Computed values

r²SCAN+rVV10 gives Hf3S6Y (I4_1/amd) a ΔEf of -1.9 eV/atom.

When BHO2 (cubic, P-43n) is measured, the density is 2.487 g/cm³ (single crystal). r²SCAN gives BHO2 (P2_1) a crystallographic density Dx of 2.62 g cm⁻³, an energy above the convex hull of competing phases of 42 meV/atom and a cohesive energy of 5.52 eV/atom.

r²SCAN gives Ru4ScZr3 (Pmm2) a ΔEf of -0.4 eV/atom.

HSE06 predicts that Bi3Br2PTe2 (R3m) has a calculated direct gap Eg^dir of 1.04 eV.

phonons alone in r²SCAN, at 300 K predicts that Nb2ZnZr2 (I4/mmm) has an electron mean free path λ at 300 K (r2SCAN) of 2.2 nm.

r²SCAN gives wurtzite-derived N2SiZn (temperature: 300) a phonon thermal conductivity κph in the direction where it is highest, from the Boltzmann equation with r2SCAN at 300 K of 59.60 W/(m K), an isotopically pure average lattice thermal conductivity at 300 K (r2SCAN, BTE) of 57.40 W/(m K), a Γ_4ph/Γ_total of heat-carrying phonons at 300 K (r2SCAN, BTE) of 3.8 %, a MFP below which phonons contribute 50% of κ_lat at 300 K (r²SCAN, BTE) of 733.4 nm, a κL along a at 300 K (BTE, r2SCAN) of 51.09 W/(m K) and a lattice thermal cond. κ_latt ∥ b (T = 300 K, r2SCAN, Boltzmann eq.) of 55.83 W/(m K).

phonons alone in r²SCAN, at 300 K predicts that Co2Be11 (I-43m) (spin-orbit: if heavy) has a resistivity due to electron-phonon scattering at 300 K of 33.83 μΩ cm and a conduction-electron mean free path at 300 K calculated with r2SCAN plus any correction for spin-orbit interaction of 4.8 nm.

PBE0 predicts that FeO2Zn (P-4m2) has a ΔEf of -1.5 eV/atom.

In the lab, GaSe (phase not stated) shows an electronic permittivity of 7 (single crystal, optical dielectric constant). r²SCAN with independent particles and HSE06's gap gives GaSe (P-3m1) a difference in optical absorption threshold between polarizations of 1.25 eV, an ion-clamped dielectric constant within the independent-particle approximation (IPA) of 7.44, a theoretical maximum solar cell efficiency for a film 500 nm thick of 22.7 % and a linear absorption coefficient at a wavelength of 589 nm of 1.44 per μm.

r²SCAN predicts that MgSe8Zn7 (F-43m) has a volume of 23 Å³ per atom.

r²SCAN predicts that O12SmTa3Y2 (P2/c) has a crystallographic density Dx of 7.87 g cm⁻³ and an energy above the convex hull of competing phases of 2 meV/atom.

r²SCAN predicts that Sr2InIrO6 (C2/m) has a volume of 13 Å³ per atom.